With GGA-PBEsol, we obtain for SnGaBO4 [Pnma] a hole eff. mass (directional harmonic avg.) of 1.795 mₑ.
With r²SCAN, we obtain for Au3NbS3Se [R3m] a hole eff. mass (directional harmonic avg.) of 0.585 mₑ.
Calculations on CdAuF5 [P-1] (at the lattice parameters of CaAuF5) with GGA-PBEsol yield a hole eff. mass (directional harmonic avg.) of 2.226 mₑ, a Voigt–Reuss–Hill shear modulus of 11.40 GPa, an aggregate Young's modulus Y (VRH) of 28.13 GPa, an isotropic aggregate V_P of 2.446 km/s and a v_t (polycrystal) of 1.442 km/s.
With HSE06, we obtain for SrNb2O6 [P-31m] (remark: doubtful) a hole eff. mass (directional harmonic avg.) of 1.281 mₑ.
With GGA-PBEsol, we obtain for Ba3ZrTi2O9 [Amm2] (+0.5% biaxial strain in the (001) plane) (remark: doubtful) a hole eff. mass (directional harmonic avg.) of 1.348 mₑ.
Calculations on SrPdBr6 [R-3] with r²SCAN (remark: doubtful: two programs disagree under PBEsol) yield a hole eff. mass (directional harmonic avg.) of 3.941 mₑ, a VRH Poisson's ratio of 0.337 and an isotropic aggregate V_P of 2.811 km/s.
Calculations on HfSn2SSe5 [P3m1] (uniaxially strained by +1.5% along [1-100]) with r2SCAN+D3(BJ) (remark: doubtful: two programs disagree under rev-vdW-DF2) yield a hole eff. mass (directional harmonic avg.) of 0.623 mₑ.
With vdW-DF3-opt2, we obtain for BeAg2GeS4 [I-42m] (remark: doubtful) a hole eff. mass (directional harmonic avg.) of 0.322 mₑ.
Calculations on C10H8N2 [P21/c] (uniaxially strained by +3% along [001]) with rVV10 (remark: doubtful) yield a hole eff. mass (directional harmonic avg.) of 3.524 mₑ.
With GGA-PBEsol, we obtain for Cd4SSe3 [Amm2] a hole eff. mass (directional harmonic avg.) of 0.160 mₑ.
Calculations on MgHgBeS3 [P3m1] with r²SCAN yield a hole eff. mass (directional harmonic avg.) of 0.621 mₑ.
Calculations on Mn2RuC6As6 [P-31m] with r²SCAN (remark: not the ground state; doubtful) yield a hole eff. mass (directional harmonic avg.) of 0.978 mₑ.
Calculations on ordered Cs0.5Rb0.5HCl2 [I422] (at a pressure of 1.5 GPa) with GGA-PBEsol yield a hole eff. mass (directional harmonic avg.) of 1.141 mₑ.
With GGA-PBEsol, we obtain for SrSnZr2O6 [R3] (at a pressure of 16 GPa) a hole eff. mass (directional harmonic avg.) of 2.167 mₑ.
Calculations on ZnAl2S2TeSe [P1] (at the lattice parameters of ZnGa2S2TeSe) with GGA-PBEsol yield a hole eff. mass (directional harmonic avg.) of 0.892 mₑ and a median photon energy hν for optical transitions of 5.358 eV.
Calculations on Mg2Al2Se5 [P-3m1] (at 3 GPa) with r2SCAN+D3(BJ) yield a hole eff. mass (directional harmonic avg.) of 0.672 mₑ.
With HLE16, we obtain for Ti2SnZrS8 [P3m1] a hole eff. mass (directional harmonic avg.) of 1.670 mₑ.
With TASK, we obtain for C2CdN2Se2 [P21/c] a hole eff. mass (directional harmonic avg.) of 1.363 mₑ.
Calculations on CdPb4S5 [I4/mmm] (uniaxially strained by -1% along [100]) with GGA-PBEsol yield a hole eff. mass (directional harmonic avg.) of 0.197 mₑ, a strain energy E_s of 0.519 meV per atom and a uniaxial stress (+ tensile, − compressive) of -0.629 GPa.
Calculations on Ta2S5 [C2/c] with LDA yield a hole eff. mass (directional harmonic avg.) of 0.405 mₑ.
With mTASK, we obtain for UBi2O6 [P-3m1] ((0001) plane strained biaxially by +1%) a hole eff. mass (directional harmonic avg.) of 1.468 mₑ.
With GGA-PBEsol, we obtain for NaNbS2 [P-6m2] (ε_biax = -3% in the (0001) plane, all other strains zero) (remark: doubtful) a hole eff. mass (directional harmonic avg.) of 0.716 mₑ.
With rVV10, we obtain for C20H20S2 [P-1] (at a pressure of 2 GPa) (remark: doubtful) a hole eff. mass (directional harmonic avg.) of 2.096 mₑ.
Calculations on Mg2Y2O5 [P63/mmc] (at the lattice parameters of Mg2Sc2O5) with mTASK (remark: doubtful) yield a hole eff. mass (directional harmonic avg.) of 1.448 mₑ.
Calculations on scheelite-type BaMoO4 [I41/a] with HSE06 (remark: doubtful) yield a hole eff. mass (directional harmonic avg.) of 3.366 mₑ.
With r2SCAN+D3(BJ), we obtain for Zr2PdS6 [P-1] (at the lattice parameters of Ti2PdS6) (remark: doubtful) a hole eff. mass (directional harmonic avg.) of 0.859 mₑ.
Calculations on Li2MgCl4 [Cmmm] with GGA-PBEsol (remark: doubtful) yield a hole eff. mass (directional harmonic avg.) of 1.461 mₑ.
With r²SCAN, we obtain for ScGaBr6 [Fm-3m] (on the lattice of YGaBr6) (remark: doubtful) a hole eff. mass (directional harmonic avg.) of 1.173 mₑ.
With GGA-PBEsol, we obtain for CdAl4Sb4Se [R3m] (uniaxially strained by -1.2% along [11-20]) a hole eff. mass (directional harmonic avg.) of 0.188 mₑ, a strain energy E_s of 0.973 meV per atom and a uniaxial stress (+ tensile, − compressive) of -0.871 GPa.
With HSE06, we obtain for InSnCrCl6 [P3] (remark: doubtful) a hole eff. mass (directional harmonic avg.) of 2.389 mₑ.
Calculations on NaCaLuH6 [P-6] (+1.6% biaxial strain in the (11-20) plane, other dimensions held) with HSE06 (remark: doubtful) yield a hole eff. mass (directional harmonic avg.) of 1.208 mₑ.
Calculations on C6H3F3 [C2/c] with LDA (remark: doubtful) yield a hole eff. mass (directional harmonic avg.) of 6.618 mₑ.